Formula; Case; Functional; Remark; F 1s binding energy minus that of F bonded to N in gaseous NF3 [eV]
fluorinated monoclinic HfO2(001), with 7.6 bridging F per nm²; "F atom (bonded to N; one of 3 alike) of intact adsorbed NF3, coverage 0.95 per nm²"; HSE06 ΔSCF on r²SCAN+rVV10 geometries; "not checked against measurements; one of several forms of this termination; the surface is metastable, as it has a lower form; at best metastable, as a reacted form is lower; less sure, as electrons probably drifted into a level that the hole pulls down"; -0.41